Simulation summary

| Formula | Symmetry | System | Method | Remark | Result |
|---|---|---|---|---|---|
| double perovskite CoCa2TeO6 | - | substitutional Sr on the Ca site, 1 in 8 | r2SCAN | - | cell length a 5.464 angstrom; cell parameter along the b axis 5.604 angstrom; lattice constant c 9.458 angstrom; average bond length at the dopant site (8 nearest neighbors) 2.591 angstrom; atomic volume change ΔΩ/Ω0 1.056 % |
| Y-Ni-Cu-Zn compound YNiCuZn | R3m | - | HISS | - | electronic density of states near the Fermi level (within about 0.4 eV) 0.423 states/eV per atom |
| HgSbTeI | Cm | - | PBEsol | doubtful | CBM effective mass 0.21 m₀ |
| Nb-Co-Zn compound Nb2Co3Zn2 | R-3m | - | PBEsol | - | K0 168 GPa |
| Hf3Co2Zn3 | P-62m | (10-10) surface, 5.8 Å film | r2SCAN | - | average nearest-neighbor distance 2.533 angstrom; slab thickness between the outermost nuclei 4.448 angstrom; minimum nearest-neighbour distance 2.457 angstrom |
| Ti3Zr3SiAs2 | P31m | substitutional Bi on the As site, 1 in 6 | r2SCAN+D3(BJ) | - | substitutional energy 2.52 eV |
| Heusler InAu2Dy | - | - | r2SCAN | - | electronic density of states near the Fermi level (within about 0.4 eV) 1.339 states/eV per atom; DOS spin polarization near EF -72.42 %; largest local magnetic moment (spin contribution) 4.669 μB |
| BaPo | Fm-3m | (110) surface, 12.5 Å film | r2SCAN+D4+SOC | doubtful: it includes the strain energy of another functional's geometry | γ_surf 0.58 J/m^2 |
| Ru-Pd-Zn-Ga compound RuPdZnGa | F-43m | neutral Zn-on-Ga antisite, 32-atom cell, from the pure elements | HSE06 | doubtful: it includes the strain energy of another functional's geometry | formation energy 0.89 eV |
| Al2GaPSb2 | Imm2 | (100) facet, 4.2 Å film | HSE06 | - | ionization potential 5.74 eV |
| Bi2TeO5 | Aem2 | - | optPBE-vdW | doubtful: it includes the strain energy of another functional's geometry | formation energy per atom -1.36 eV/atom |
| Lu4NiGa12 | Im-3m | Hf substituting for Lu, 1 in 8 | r2SCAN | - | electronic density of states near the Fermi level (within about 0.4 eV) 0.262 states/eV per atom |
| Pd14ZnAs | Amm2 | neutral Zn-on-Pd antisite (site 1 of 7), 32-atom cell, from the pure elements | r2SCAN+D3(BJ) | - | formation energy -1.44 eV |
| Nb-Mo-Al compound Nb12MoAl3 | Pmmm | substitutional Hg on the Al site (site 1 of 2), 1 in 6 | optB88-vdW | doubtful: it includes the strain energy of another functional's geometry | substitutional energy 1.12 eV |
| Ni-In compound NiIn3 | P4_2/mnm | substitutional Cd on the In site (6-fold site), 1 in 24 | PBEsol | - | electronic density of states near the Fermi level (within about 0.4 eV) 0.469 states/eV per atom |
| Ta-Cr compound Ta3Cr | P4/mmm | (110) facet, 4.5 Å film | HISS+SOC | doubtful: it includes the strain energy of another functional's geometry | γ_surf 3.05 J/m^2 |
| Fe3Co2Pt4Ni | Pmm2 | (110) surface, 4.3 Å film | PBEsol | - | workfunction 5.22 eV |
| ordered Cd2Sn0.5Ge0.5O4 | C2/m | neutral O vacancy (next to 3 Cd and 1 Sn), 28-atom cell, from the pure elements | r2SCAN | - | formation energy 3.33 eV |
| Co-Ni compound CoNi4 | I4/m | (110) facet, 11.6 Å film | HSE06 | - | workfunction 4.03 eV |
| rocksalt indium monotelluride | - | substitutional Ir on the In site, 1 in 16 | MS-B86bl | - | electronic density of states near the Fermi level (within about 0.4 eV) 0.408 states/eV per atom |
| gold tin antimonide (Au4Sn3Sb) | Pmm2 | - | PBEsol | - | electronic density of states near the Fermi level (within about 0.4 eV) 0.433 states/eV per atom; maximum phonon frequency at Γ (simulation cell) 132.7 cm^-1 |
| Cs4KH5 | - | (11-20) film, about 9 Å thick (on the ordered crystal's own axes), with Li for the outermost Cs | HSE06 | - | ionization potential 4.62 eV |
| Fe-Pd-Pt compound FePd2Pt2 | Cm | - | PBEsol | - | magnetization M 0.83 μB/atom |
| Rh-Al compound RhAl3 | P4_2/mnm | - | rev-vdW-DF2 | - | electronic density of states near the Fermi level (within about 0.4 eV) 0.225 states/eV per atom |